With DFT (r2SCAN), we obtain for NbTc2Ge in Fm-3m a logarithmic mean energy of the phonons that couple in r2SCAN of 20.1 meV and a product of λ and the phonons' mean square energy in r2SCAN of 112 meV².